First-principles data

Ca2Hf3O8 (space group C2/m) (gap: HSE06, wavelength: 589, thickness: 500) was studied in an independent-particle absorption spectrum (r2SCAN, shifted to HSE06's gap), where its theoretical offset of the absorption edge above E_g equals 0.45 eV, its index of refraction at 589 nm equals 1.91 and its birefringence at a wavelength of 589 nm equals 0.089. Within DFT-r2SCAN, a Ti2VMo2(01-15) slab (space group #166) is found to have a work function of 4.51 eV. Within Boltzmann equation in r2SCAN, MnV2O5 (space group #63) is found to have a r2SCAN coherence fraction κ_C/(κ_P + κ_C) at room temperature of 5.54 % and a mean phonon Γ/ω (r2SCAN, 300 K) of 2.5 %. Within DFT-HSE06, Mg2TeO5 (space group Cmcm) is found to have a V/N of 12.1 Å^3/atom.